Computed values

Si3GeSn2 in I-4m2, at 2 gigapascals; SevenNet-l3i5 (machine-learned potential) (remark: without LO-TO splitting); maximum zone-center phonon frequency (no LO-TO splitting) 342 cm⁻¹
Ba2TiSnO6 in Fm-3m; DFT (PBEsol) (remark: without LO-TO splitting); maximum zone-center phonon frequency (no LO-TO splitting) 750 cm⁻¹
PtCoGeSi in Pm; SevenNet-l3i5 (machine-learned potential) (remark: without LO-TO splitting); maximum zone-center phonon frequency (no LO-TO splitting) 351 cm⁻¹
BeS2 in Cccm, under biaxial strain of +3% in the (001) plane; DFT (PBEsol) (remark: without LO-TO splitting); maximum zone-center phonon frequency (no LO-TO splitting) 722 cm⁻¹